Calculated properties

formula & space group & system & functional & result \\
\hline
CF5NS2 & P-1 & (001) surface plane & r²SCAN+rVV10 & E_vac − E_VBM 7.3 eV \\
Cu3MgO14V4 & P1 & - & r²SCAN+U+rVV10 & bulk elastic modulus 65 GPa \\